1. Pt(cyclo-CH2CH2CHCHCH2CHCHCH)(CH3)2* → Pt(CH3)2* + cyclo-CH2CH2CHCHCH2CHCHCH* on Pt(111): rev-vdW-DF2 (remark: this method missed its lab check; an adsorbate's ring lies on the surface, and has nearly left its metal) energy barrier for the surface reaction from the adsorbed initial state 0.63 eV